DFT results

wurtzite GaN with Mg on 8.33% of the cation sites and O on 8.33% of the anion sites, stress-free, one quasi-random Ga44Mg4N44O4 cell by DFT (r2SCAN) (remark: not checked against measurements) -> c-axis longitudinal speed of sound under open-circuit conditions 7.99 km/s